Computed values

When single Pt atom on suspended single-layer 1T-HfSe2 with one V_Se in the top face (binding site reached from above the sheet) is calculated with r²SCAN+rVV10, the electrons lost by Pt according to Bader charge analysis is -1.00 e, the Hirshfeld spin moment of Pt is 0.00 μ_B, the total spin moment M_tot is 0 μ_B and the distance of closest approach between Pt and Hf atoms is 2.62 Å.

When single Pt atom on suspended single-layer 1H-TaS2 with one V_S in the top face (binding site reached from above the sheet) is calculated with rev-vdW-DF2, the electrons lost by Pt according to Bader charge analysis is -0.67 e, the Hirshfeld spin moment of Pt is 0.00 μ_B, the total spin moment M_tot is 0 μ_B and the distance of closest approach between Pt and Ta atoms is 2.58 Å.

We ran r2SCAN on migration of the Pt interstitial in nickel monosilicide (NiSi) [Pnma] (lattice parameters b < a < c) and found that its q_Bader(Pt) at the transition state is -1.62 e, its magnetic moment of Pt at the transition state is 0.0 μ_B, its relaxation volume at the saddle point is 24.1 Å3, its minimum Pt-Si distance at the transition state is 2.21 Å and its minimum Pt-Ni distance at the transition state is 2.53 Å.

We ran r2SCAN on a Pt atom (bonded to 1 O at 2.12 Å and 9 Pt at 2.74 to 2.86 Å; in the electrode's outer plane) in a stack of monoclinic HfO2(010) between Pt(111) electrodes (remark: one small model of the interface) and found that its platinum net charge from Bader partitioning of the ground-state density is 0.12 e.

We ran r2SCAN on Pt substituting for Ir at the (110) antiphase boundary in AlIr [Pm-3m] (1/2[1-11] shift, after a sideways translation away from the ideal geometry) and found that its Bader charge of Pt at the site nearest the fault plane is -2.06 e, its nearest-neighbour distance of Pt at the site closest to the fault plane is 2.563 Å, its Bader charge on Pt in the bulk-like region far from the fault is -2.07 e, its Pt nearest-neighbour distance far from the fault plane is 2.614 Å and its V_rel (far from the fault) is 2.0 Å3.

When Pt on N's site in ZrN [Fm-3m] is calculated with r2SCAN, the QTAIM atomic charge q(Pt) is -1.81 e, the local magnetic moment on Pt is 0.0 μ_B, the trace of the relaxation volume tensor is 17.3 Å3 and the shortest platinum-zirconium distance is 2.51 Å.

We ran rev-vdW-DF2 on one Pt atom on free-standing pristine monolayer 1H-NbS2 (where it lands) and found that its electrons lost by Pt according to Bader charge analysis is 0.14 e, its Hirshfeld spin moment of Pt is 0.00 μ_B, its total spin moment M_tot is 0 μ_B, its distance of closest approach between Pt and S atoms is 2.33 Å and its distance of closest approach between Pt and Nb atoms is 2.77 Å.

We ran r2SCAN on Pt migration by the interstitial mechanism in TiN [Fm-3m] and found that its Bader charge of Pt in the lowest-energy configuration is -1.30 e, its magnetic moment of Pt in the lowest-energy state is 0.0 μ_B, its ΔV_rel (ground state) is 27.3 Å3, its closest Pt-Ti contact in the lowest-energy structure is 2.34 Å and its closest Pt-N contact in the lowest-energy structure is 2.94 Å.